With DFT-r2SCAN, we obtain for a neutral Bi-on-Ge antisite (site 1 of 2) in Ge2BiSbSe5 (Cm) (36-atom cell, from the pure elements) an E_f of -0.05 eV. Calculations on a silver dopant on a copper site in Cu2Mg2Ca3As4 (No. 164) (1 of 6 replaced) with DFT-r2SCAN yield a unit-cell parameter a of 4.264 Å, a c-axis length of 15.05 Å, an average of the 3 shortest interatomic distances from the doping site of 2.580 Å and a volumetric strain based on volume per atom of 1.279 %. Calculations on Hf5Te4 (No. 87) with optB88-vdW yield a DOS near EF (about ±0.4 eV) of 0.595 states/eV per atom. Calculations on a tin dopant on an antimony site (site 3 of 3) in ordered Ga0.8Al0.2As0.4Sb0.6 (No. 8) (1 of 9 replaced) with DFT-PBEsol yield an energy of substitution of 0.76 eV.